When monoclinic (P21/c) HfO2 with Sn on 6.25% of the cation sites (clamped to the polar phase's (001) plane at 0% biaxial strain, in its own lowest orientation, one quasi-random Hf30Sn2O64 cell) is calculated with DFT-PBEsol (remark: not checked against measurements), the ΔE vs. polar Pca21 film is -48.3 meV per formula unit. When polar orthorhombic (Pca21) ZrO2 (clamped to the polar phase's (011) plane at -3% biaxial strain, in its own lowest orientation) is calculated with DFT (LDA) (remark: not checked against measurements), the ΔE vs. polar Pca21 film is 0.0 meV per formula unit.